Computed values

r²SCAN+rVV10 run on Al7Te10 [R32] finished: B_0 = 24 GPa
r2SCAN run on Sr3Ru2Sb4O18 [P-31m, #162] finished: magnetic moment = 0.00 Bohr magnetons per atom
r²SCAN+U run on TaV2O6 [P42/mnm] finished: max. atomic moment = 1.46 μB, net magnetization = 0.37 T, E(lowest non-FM order) − E(FM) = 5 meV per magnetic atom
HSE06 run on NaTaW2Si6N12 [P-62m, #189] finished: computed energy band gap = 2.20 eV
r2SCAN run on CdGe8S [R3m] finished: computed energy band gap = 0.16 eV
r2SCAN run on Cs3TaO4(21-30) slab [P63mc, #186] finished: E_vac − E_VBM = 3.98 eV
r2SCAN run on Ca2NiPdO6 [C2/m, #12] finished: cell volume per atom = 10.6 Å³/atom
r²SCAN+rVV10 run on Er3AsSeS [Imm2] finished: elastic shear modulus = 57 GPa, elastic modulus (E) = 143 GPa
r²SCAN+U run on CuPd3O4 [Pnnm, #58] finished: energy relative to the most stable decomposition products = 3 meV/atom
r2SCAN run on Tl4Al3Si3O12F [P-43n], (110) surface (remark: may be polar) finished: surface formation energy = 1.24 J/m²
r2SCAN run on CsAgIn2Te4 [C2/c] finished: crystallographic density D_x = 5.18 g/cm^3, energy relative to the most stable decomposition products = 1 meV/atom, cohesive energy E_c = 2.84 eV per atom
r2SCAN run on ScS (scandium monosulphide) [P-6m2, #187], (10-12) slab finished: surface formation energy = 0.94 J/m²
r2SCAN run on α-MgH2 [P42/mnm], (101) surface finished: surface formation energy = 0.68 J/m²
r2SCAN run on 9R-barium ruthenium trioxide finished: crystallographic density D_x = 6.89 g/cm^3, energy relative to the most stable decomposition products = -25 meV/atom, cohesive energy E_c = 5.41 eV per atom, density of states at the Fermi energy = 0.19 per eV per atom
r2SCAN run on PbGa2Te4 [I422, #97] finished: r2SCAN high-frequency relative permittivity = 13.25
Meep, on r²SCAN with the gap of HSE06 run on tetragonal AGS, gap: HSE06, wavelength: 193, period: 100, width: 30, height: 150 finished: wire-grid ER (193 nm) = 35.5 dB, transmittance of the wire-grid polarizer at 193 nm = 24 %
G0W0 from r²SCAN run on LuTe3 (lutetium tritelluride) [Cmcm, #63], start: r²SCAN finished: G0W0 electron lifetime at 2 eV = 14.4 fs, G0W0 electron inelastic mean free path at 2 eV = 11.4 nm, hot-hole lifetime at 2 eV (G0W0) = 7.6 fs, inelastic scattering length of holes at 2 eV in the G0W0 approximation = 3.5 nm, G0W0 electron inelastic mean free path at 5 eV = 2.1 nm
the Boltzmann equation for a metal (on r²SCAN's electron-phonon coupling, with PBEsol's spin-orbit correction) run on TaGe2 (tantalum digermanide) [P6222, #180] finished: electronic mean free path ℓ at T = 300 K = 5.5 nm, ρ_ph(300 K) = 43.52 μΩ-cm, r2SCAN resistivity of a square wire of width 8 nm at 300 K, including any spin-orbit correction = 56.6 μΩ-cm, τ_Drude (300 K, r2SCAN, SOC-corrected where applicable) = 7.8 fs, maximum-to-minimum directional resistivity ratio from r2SCAN with any spin-orbit coupling correction = 1.08, phonon-limited resistivity at 300 K along the most conductive direction (r2SCAN, with any spin-orbit correction) = 41.33 μΩ-cm; vs experimental value: resistivity 70.5 μΩ cm (298 K)
r2SCAN run on CuAu2TaTe4 [P-42m, #111] finished: ΔH_f = -0.28 eV per atom
r²SCAN+U run on NiPdRh2O6 [R3] finished: cell volume per atom = 10.4 Å³/atom
r²SCAN+U run on pyrochlore-type tungstic oxide finished: elastic shear modulus = 111 GPa, elastic modulus (E) = 262 GPa
r²SCAN's bands fitted to HSE06's (with spin-orbit coupling) run on CoPTe [P213, #198], temperature: 600, bands: hse06, doping: 21 finished: E_g used (HSE06+SOC, < 0 for band overlap) = 1.09 eV
r²SCAN+rVV10 run on Ca2MgTe3 [P-3m1], (01-13) surface finished: surface formation energy = 0.50 J/m²
r2SCAN run on GaTaMoO6 [P42nm] finished: elastic shear modulus = 120 GPa, elastic modulus (E) = 310 GPa
r²SCAN with the gap of HSE06, with independent particles run on CsGaSe2 [C2/c] finished: imaginary refractive index k of the film at 193 nm = 1.58, film refractive index at 193 nm = 2.21
r²SCAN+rVV10 run on Sc25Pt4Au21Sn21Sb4 [R3m, #160] finished: elastic shear modulus = 53 GPa, elastic modulus (E) = 136 GPa
r2SCAN run on Re3Ru2OsB9 [P-62m] finished: elastic shear modulus = 234 GPa, elastic modulus (E) = 571 GPa
PBEsol run on Ta3Sb [Pm-3n, #223] finished: B_0 = 202 GPa
PBEsol run on HfRhSi [P-62m, #189] finished: B_0 = 207 GPa
r²SCAN+U run on K6Cu5O6 [Cmmm, #65] finished: crystallographic density D_x = 3.24 g/cm^3, energy relative to the most stable decomposition products = 23 meV/atom, density of states at the Fermi energy = 0.32 per eV per atom
HSE06 run on Zr7TiNb8O24N8 [P1, #1] finished: static ε_r = 33.0
r²SCAN+rVV10 run on Mg2PdCuSnSb [R3m, #160] finished: reflectance difference between polarizations at 633 nm = 14 points, redness minus yellowness (a* − b*) = 45